formula, space group, theory, result
CoNi9Ga2, P4/mmm, r2SCAN, occupation n_4p per Ga atom 2.6; DOS-weighted average of E − EF over occupied Ga 4p states -4.44 eV
BaMgPt2Ga2, P-3m1, r2SCAN, occupation n_4p per Ga atom 2.5; DOS-weighted average of E − EF over occupied Ga 4p states -3.11 eV
Ni5PdSe12, C2/m, r2SCAN+rVV10, occupation n_3d per Ni atom 8.6; DOS-weighted average of E − EF over occupied Ni 3d states -2.94 eV; occupation n_4d per Pd atom 8.7; DOS-weighted average of E − EF over occupied Pd 4d states -4.25 eV; occupation n_4p per Se atom 4.3; DOS-weighted average of E − EF over occupied Se 4p states -3.70 eV
Mn3Am2Sb4S12, C2/m, r2SCAN, occupation n_3d per Mn atom 5.3; DOS-weighted average of E − EF over occupied Mn 3d states -3.18 eV; occupation n_6d per Am atom 1.8; occupation n_5f per Am atom 6.5; DOS-weighted average of E − EF over occupied Am 5f states -0.55 eV; occupation n_5s per Sb atom 1.9
Co2TiSi, Fm-3m, r2SCAN, occupation n_3d per Co atom 7.9; DOS-weighted average of E − EF over occupied Co 3d states -2.50 eV; occupation n_3d per Ti atom 3.0; DOS-weighted average of E − EF over occupied Ti 3d states -2.86 eV; occupation n_3p per Si atom 3.3; DOS-weighted average of E − EF over occupied Si 3p states -4.58 eV
La2PdGa3Ge4, P-4m2, r2SCAN, occupation n_5d per La atom 2.0; DOS-weighted average of E − EF over occupied La 5d states -2.96 eV; occupation n_4f per La atom 0.2; DOS-weighted average of E − EF over occupied La 4f states -1.62 eV; occupation n_4d per Pd atom 9.3; DOS-weighted average of E − EF over occupied Pd 4d states -3.47 eV
BaYPd2In4, Amm2, r2SCAN, occupation n_5s per In atom 1.2; DOS-weighted average of E − EF over occupied In 5s states -5.79 eV; occupation n_5p per In atom 2.3; DOS-weighted average of E − EF over occupied In 5p states -2.71 eV
Cs3LaSb2O6, P-3m1, r2SCAN, occupation n_5s per Sb atom 1.3; centre of gravity of the occupied Sb 5s states with respect to the top of the valence band -6.24 eV; occupation n_5p per Sb atom 1.8; centre of gravity of the occupied Sb 5p states with respect to the top of the valence band -2.79 eV; occupation n_2p per O atom 5.0; centre of gravity of the occupied O 2p states with respect to the top of the valence band -1.84 eV
C11H18N4O2S2, P-1, r2SCAN+rVV10, occupation n_2p per C atom 2.8; centre of gravity of the occupied C 2p states with respect to the top of the valence band -5.83 eV; occupation n_1s per H atom 0.7; centre of gravity of the occupied H 1s states with respect to the top of the valence band -5.78 eV; occupation n_2p per O atom 4.5; centre of gravity of the occupied O 2p states with respect to the top of the valence band -3.23 eV
Sr2NiAuAs2, P-6m2, r2SCAN, occupation n_3d per Ni atom 9.1; DOS-weighted average of E − EF over occupied Ni 3d states -1.01 eV; occupation n_5d per Au atom 9.7; DOS-weighted average of E − EF over occupied Au 5d states -5.12 eV; occupation n_4s per As atom 1.7; DOS-weighted average of E − EF over occupied As 4s states -11.04 eV
Cs2HgPu3O12, P-1, r2SCAN+U, occupation n_5p per Cs atom 5.9; centre of gravity of the occupied Cs 5p states with respect to the top of the valence band -6.58 eV; occupation n_5d per Hg atom 9.7; centre of gravity of the occupied Hg 5d states with respect to the top of the valence band -5.16 eV; occupation n_6d per Pu atom 1.6; centre of gravity of the occupied Pu 6d states with respect to the top of the valence band -3.53 eV
Tl3LaAc2Te6, C2/m, r2SCAN+rVV10, occupation n_6d per Ac atom 1.9; occupation n_5f per Ac atom 0.4; centre of gravity of the occupied Ac 5f states with respect to the top of the valence band -2.89 eV; occupation n_5s per Te atom 1.7; centre of gravity of the occupied Te 5s states with respect to the top of the valence band -10.41 eV; occupation n_5p per Te atom 4.5